First-principles data

CaO8SrY4 in F-43m by BLYP → E_f -3.74 eV/atom
AlCl6In in C2, 2D form, 1 monolayer by PBEsol+D3 (remark: doubtful: it includes the strain energy of another functional's geometry) → E_f -1.50 eV/atom
BrCaI2Rb in P2_1/m by r2SCAN+SOC (remark: doubtful: it includes the strain energy of another functional's geometry) → E_f -2.04 eV/atom
Pd4RuSc5 in P4/mmm by BEEF-vdW (remark: doubtful: it includes the strain energy of another functional's geometry) → E_f -0.83 eV/atom